With rev-vdW-DF2//r2SCAN+rVV10, we obtain for the etch step (*Ge)2SiCl2 + Cl(g) → (*Ge)SiCl3 + *Ge• (Cl• breaking the Si-Ge back bond, from the Si side; once the site has reacted with 1 Cl2; Ge in place of two of the site's Si neighbours) on Cl-terminated Si(100)-(2×1), one Cl per dimer atom (cell area 1.18 nm²) (remark: not checked against measurements; includes the strain of a crowded layer; without the halogen atom's spin-orbit coupling) a ΔE<sub>ads</sub> before reaction (negative if bound) of -0.51 eV. Calculations on the etch step (*Ge)(*GeH)(*Si)Si(OH) + HBr(g) → (*Ge)(*GeH)SiBr(OH) + *SiH (HBr breaking the Si-Si back bond) on Si0.5Ge0.5(100), with OH on each dimer's Si and H on its Ge, on alternate sides of the row (at the Si that starts bonded to O at 1.66, Si at 2.36, Ge at 2.40 and Ge at 2.47 Å, whose 2.36 Å bond breaks, 1.22 nm² cell) with RPBE//r2SCAN+rVV10 (remark: not checked against measurements; one random arrangement of the alloy) yield a ΔE<sub>ads</sub> prior to reaction (< 0 when bound) of -0.09 eV. With ωB97M-V//r2SCAN+rVV10 with a CCSD(T) cluster correction, we obtain for the reaction OH* + EtSH → SEt* + H2O (surface group's replacement) on OH-terminated α-cristobalite SiO<sub>2</sub>(101), 4.9 single SiOH/nm² (surface supercell of 1.63 nm²) (remark: not checked against measurements) an adsorption energy of the reactant before it reacts (negative values mean binding) of -0.60 eV, a reaction energy with both reactants and products at infinite separation of 0.44 eV, a reaction energy ΔE, separated reactants → adsorbed products (before desorption) of -0.07 eV and a desorption energy of the gas-phase product of 0.52 eV. Calculations on the reaction Ge-H* + BCl3 → Ge-BCl2* + HCl (ligand exchange on a hydrogen-ended surface) on Ge(100)-(2×1):H, one H per surface dimer atom (surface supercell of 1.28 nm²) with HSE06-D3(BJ)//r2SCAN+rVV10 (remark: not checked against measurements) yield an adsorption energy of the reactant before it reacts (negative values mean binding) of -0.42 eV, a reaction energy with both reactants and products at infinite separation of 0.37 eV, a reaction energy ΔE, separated reactants → adsorbed products (before desorption) of 0.14 eV and a desorption energy of the gas-phase product of 0.22 eV.